Calculated properties

zinc-blende AsGa (#216), silver atom occupying a gallium lattice site, charge -1, spin 1/2, about C1 symmetry, nucleus: As with 4 Ga at 2.45 to 2.47 Å, 3.95 Å from the atom with the most spin | PBEsol on HSE06 geometries (remark: sensitive to the k-mesh; rough, as it's sensitive to the k-mesh) | arsenic-75 quadrupolar coupling constant CQ: -6.35 MHz